DFT results

[rVV10] PH4I in P4/nmm, P-site Mo (MoP), substitution level 1/8 (remark: doubtful: the result may have an error that comes from the set-up or the analysis): largest local magnetic moment (spin contribution) = 0.486 μB
[r²SCAN] RhK4O5 in I4, Rh-site Fe (FeRh), substitution level 1/4: largest local magnetic moment (spin contribution) = 2.212 μB